DFT-r2SCAN gives GeB4O7 (Pmn21) an electrons per atom (filled shells, Ge 4s) of 1.8, a band centre from the valence band top (filled shells, Ge 4s) of -4.46 eV, an electrons per atom (filled shells, Ge 4p) of 1.1, a band centre from the valence band top (filled shells, Ge 4p) of -3.69 eV, an electrons per atom (filled shells, B 2p) of 1.1 and a band centre from the valence band top (filled shells, B 2p) of -7.04 eV.